DFT results

[HSE06-D3(BJ)//r2SCAN+rVV10 with a ωB97M-V cluster correction] otherwise hydrogen-terminated Ge(110) surface, reaction GeH3SiH3(g) → GeH3* + SiH3* (dissociative adsorption) at two bonded surface atoms (bare Ge and bare Ge), periodic surface cell, 1.36 nm² (remark: r2SCAN+rVV10 missed its lab check on barriers; a lower path may exist; other bonds change too; the product isn't quite the equation's): reverse barrier = 0.87 eV